chalcopyrite MgSnP₂ was studied in HSEsol, where its formation energy from the elements equals -0.37 eV atom⁻¹.
fcc elemental lead was studied in r2SCAN meta-GGA, where its formation energy from the elements equals 0.00 eV atom⁻¹.
Within r²SCAN+rVV10, HgIn₄Te₃ (space group I-42m, #121) is found to have a formation energy from the elements of -0.22 eV atom⁻¹.
La₁₁Ni₄Zn₉ (space group Cmmm, #65) was studied in r²SCAN+rVV10, where its formation energy from the elements equals -0.32 eV atom⁻¹.
aragonite-type barium carbonate was studied in HSE06 hybrid DFT, where its formation energy from the elements equals -2.37 eV atom⁻¹. When it is measured, the formation enthalpy is -1218.8 kJ/mol (witherite, 298.15 K).
Within r2SCAN meta-GGA, Sr₃IrN₃ (space group P6₃/m, #176) is found to have a formation energy from the elements of -0.66 eV atom⁻¹.
Within HSE06 hybrid DFT, Ba₄SrO₅ (space group I4/m, #87) is found to have a formation energy from the elements of -2.58 eV atom⁻¹.
Ag4GeTe4 (space group Cmcm) was studied in r2SCAN meta-GGA, where its formation energy from the elements equals -0.05 eV atom⁻¹.
Y₅Sb₄S (space group R-3m, #166) was studied in r2SCAN meta-GGA, where its formation energy from the elements equals -1.54 eV atom⁻¹.
Within r²SCAN+rVV10, CaNi₃ (space group R-3m, #166) is found to have a formation energy from the elements of -0.10 eV atom⁻¹.
Mn3(SeO3)4 (space group P21/c) was studied in r²SCAN+U+rVV10, where its formation energy from the elements equals -1.32 eV atom⁻¹.
Within DFT (PBEsol), Hf₄RhHg (space group P4/mmm, #123) is found to have a formation energy from the elements of -0.41 eV atom⁻¹.